amorphous InGaZnO4, O atom (bonded to 2 In and 1 Ga; 3.35 Å from the defect) at an O vacancy (charge 0; the missing O was bonded to 3 In and 1 Ga; nearest metals In at 1.9 Å, In at 2.0 Å, In at 2.5 Å, Ga at 2.5 Å and Ga at 2.9 Å) by r2SCAN (remark: such values missed their lab check; a learned potential made the glass) → ¹⁷O quadrupolar coupling constant C_Q 4.67 MHz, quadrupolar asymmetry 0.26